Compound  Symmetry  System  Theory  Remark  Result  experiment
orthorhombic Ti₂SiGe  Pmmm  neutral V_Ge center, 32-atom supercell, elemental reference states  DFT (PBE)  -  defect formation enthalpy ΔH_f 2.0 eV  -
CuAu-ordered Ga₂AsP  -  -  PET-OMAD-S (machine-learned potential)  -  S-wave velocity of the polycrystalline material 2.937 km/s; Debye temperature Θ_D from the average sound velocity 350.1 K  -
InGaAl2O6  Cm  -  SCAN  -  m_e* 0.30 m_0  -
(11-20)-oriented rhombohedral WRu surface  R-3m  8.3 Å thick film  DFT (PBE)  -  work function 4.2 eV  -
monoclinic Ga₇AlSb₂PAs₅  Pm  -  DFT (PBE)  doubtful: the gap is so narrow that the bands may be crossed or inverted  calculated energy band gap 0.1 eV  -
(0 1 0)-oriented monoclinic ScGaAl₂N₄ surface  Cm  4.9 Å thick film  DFT (PBE)  -  electron affinity 3.1 eV  -
(1 0 0)-oriented rutile vanadium dioxide surface  P4₂/mnm  6.8 Å thick film  DFT (PBE)  -  work function 5.6 eV  VO2 (P21/c): work function 4.81 eV
rhombohedral LiAg  R-3m  -  DFT (PBE)  -  B_0 42 GPa  -
trigonal InGaSSe  P3m1  Br_S center (next to 3 In), sublattice concentration 1/8  RPBE+D3  doubtful: the moment doesn't fit the electron count, so bands are partly filled on this k-mesh  net spin magnetic moment per cell 0.558 μB; largest local magnetic moment (spin contribution) 0.053 μB  -
(1 1 0)-oriented fluorite-type Al₂Cu surface  -  10.1 Å thick film  DFT (PBEsol)  -  DOS near E_F (about ±0.2 eV) 0.337 states/eV per atom  -
Co2Ir7Ag2Cu  Pm  -  DFT (PBE)  doubtful: it includes the strain energy of another functional's geometry  formation energy 0.2 eV per atom  -
Ta6O  C2/m  neutral N interstitial, 28-atom cell, Ta-rich  DFT (PBEsol)  -  defect formation enthalpy ΔH_f -2.3 eV  -
(1 0 0)-oriented orthorhombic rubidium trisulfide surface  Cmc2₁  11.0 Å thick film  HSE06@PBE  -  calculated energy band gap 2.5 eV  -
gadolinia  -  (0001)-oriented film, thickness ~12 Å, S replacing the outermost O atoms  DFT (PBEsol)  -  E_vac − E_VBM 7.3 eV  -
(1 1 0)-oriented rock-salt tin arsenide surface  -  12.1 Å thick film  DFT (PBE)  -  work function 4.5 eV  -
(0 1 0)-oriented monoclinic Sb₄Se₃Te₃ surface  C2/m  4.1 Å thick film  r2SCAN meta-GGA  doubtful: it includes the strain energy of another functional's geometry  γ_surf 0.1 J/m²  -
hexagonal close-packed aluminum  -  -  PW91  -  DOS near E_F (about ±0.4 eV) 0.411 states/eV per atom  -
NiPt  R-3m  (10-10) surface, 3.9 Å film  MEAM (force field)  -  γ_surf 1.8 J/m²  -
tetragonal SnSi₄Ge₅  I-4m2  neutral Siᵢ center, 30-atom simulation cell  DFT (PBE)  -  calculated occupied-unoccupied gap 0.000 eV  -
(11-20)-oriented rhombohedral ZnSnAsSb surface  R3m  8.5 Å thick film  DFT (PBEsol)  -  γ_surf 0.5 J/m²  -
(0 1 0)-oriented orthorhombic WMn₂B₄ surface  Immm  6.2 Å thick film  r2SCAN meta-GGA  doubtful: it includes the strain energy of another functional's geometry  γ_surf 3.0 J/m²  -
orthorhombic Sn₂AsBr  Pmn2₁  -  rev-vdW-DF2  -  unit-cell edge length a 4.183 Å; lattice constant b 11.52 Å; cell parameter along the c axis 4.899 Å; density 5.517 g cm⁻³; average nearest-neighbour interatomic distance 2.784 Å; mean layer spacing 11.52 Å  -
(1 0 0)-oriented monoclinic Ti₄MoN₅ surface  C2/m  17.2 Å thick film  DFT (PBEsol)  -  work function 4.1 eV  -
orthorhombic Ba₂Sr₂IrRhO₈  Amm2  -  DFT-LDA  -  DOS near E_F (about ±0.4 eV) 0.485 states/eV per atom; degree of spin polarisation around E_F -7.71 %; largest local magnetic moment (spin contribution) 0.308 μB  -
rhombohedral Sn₂SeO₃  R-3m  -  r2SCAN meta-GGA  -  density 5.895 g cm⁻³; average nearest-neighbour interatomic distance 2.203 Å; unit-cell edge length a 6.855 Å; cell parameter along the c axis 15.13 Å; average bond length from Se to its 3 closest atoms 2.653 Å  -
tetragonal cobalt fluoride  P4₂/mnm  neutral V_F center, 24-atom supercell at -1.6% (001) epitaxial strain  DFT (PBEsol)  -  average outward relaxation of the first-neighbor shell around the defect -0.059 Å; maximum host-atom displacement Δr_max 0.090 Å  -
orthorhombic Sn₃ZnO₄  Pmm2  isolated sheet, 2 ML  DFT-LDA  doubtful  electron affinity 3.6 eV  -
MgIn2SnN4  Pm  -  DFT (PBEsol)  -  density 6.030 g cm⁻³; average nearest-neighbour interatomic distance 2.081 Å; unit-cell edge length a 5.603 Å; lattice constant b 3.469 Å; cell parameter along the c axis 6.073 Å; angle between the a and c axes of the conventional cell 90.09 °  -
tetragonal Ca₂ZrTiO₆  I4/m  -  rigid-ion Morse (force field)  -  frequency of the highest optical mode at Γ in the computed cell 933.8 1/cm  -
monoclinic CuAl₃  C2/m  Sn_Al center (next to 9 Al and 3 Cu), sublattice concentration 1/27  SCAN  -  DOS near E_F (about ±0.4 eV) 0.344 states/eV per atom  -
trigonal VPBr  P3m1  -  PBE+D3(BJ)  -  DOS near E_F (about ±0.2 eV) 0.709 states/eV per atom; average band velocity magnitude at E_F 1.593 10⁵ m/s; degree of spin polarisation around E_F 95.85 %; largest local magnetic moment (spin contribution) 0.909 μB  -
monoclinic BaPd₂As₂  P2/m  neutral V_Ba center, 30-atom simulation cell  DFT (PBEsol)  -  DOS near E_F (about ±0.4 eV) 0.511 states/eV per atom  -